Computed values

| compound | functional | mean density of states in a window of roughly ±0.2 eV centred on E_F [states/eV per atom] |
|---|---|---|
| CsCl-type RuSi | DFT-LDA | 0.130 |